DFT results

crystal, space group, system, functional, remark, surface energy per unit area [J/m2]
Y2ThO4ClF (0001) surface, P-3m1, -, DFT-r2SCAN, -, 0.05
orthorhombic BiTaO4 (010) surface, -, -, DFT-r2SCAN, may be polar, 1.56
Mg8TcCd8Sn15As32, P-4, (001) surface, r2SCAN+rVV10, -, 0.84
K2CuAsS4 (301) surface, I-4, -, DFT-r2SCAN, perhaps lowered by a distortion, 0.31
Al7Sb2Te8 (01-1) surface, P1, -, r2SCAN+rVV10, -, 0.32
Ba3Sc4O9 (02-27) surface, R-3, -, r2SCAN+rVV10, perhaps lowered by a distortion, 1.26
Te2SO7, Pmn21, (010) surface, r2SCAN+rVV10, -, 0.38
MgCl2 (100) surface, P4_2/mnm, -, DFT-r2SCAN, -, 0.24
Cu3Zn2Al3 (10-14) surface, R-3m, -, DFT-r2SCAN, -, 1.11
Pt3Ga2Si4, C2/m, (11-1) surface, DFT-r2SCAN, -, 1.03
Li6BaCa3P2N8, P-3m1, (20-21) surface, DFT-r2SCAN, -, 0.69
LaMgPd (11-21) surface, P-62m, -, DFT-r2SCAN, -, 0.94
Zr6ON2, Pnnm, (012) surface, DFT-r2SCAN, -, 2.18
Na2Li2Ru7Ga2Al6 (001) surface, I4/mmm, -, r2SCAN+rVV10, -, 0.16
LuSnF7, P21/c, (10-1) surface, DFT-r2SCAN, -, 0.81
Ba23HgSb8(BO3)8, P3m1, (10-12) surface, DFT-r2SCAN, may be polar, 0.61
Ni3GeN (210) surface, Pm-3m, without spin polarization, DFT-r2SCAN, perhaps lowered by a distortion, 0.70
RaTiO3 (211) surface, Pm-3m, -, r2SCAN+rVV10, may be polar, 2.12
Zr2GaC MAX phase (20-21) surface, -, -, DFT-r2SCAN, -, 1.85
Ca2GaAlO5, Pnma, (141) surface, DFT-r2SCAN, -, 1.44
KNaSnS3 (210) surface, Pnma, -, DFT-r2SCAN, -, 0.33
Ca3MgO, Pm-3m, (210) surface, DFT-r2SCAN, -, 0.73
Gd3InO6 (0001) surface, R-3, -, DFT-r2SCAN, may be polar, 1.36
GaZr4N3 (10-12) surface, P6_3/mmc, -, DFT-r2SCAN, -, 2.06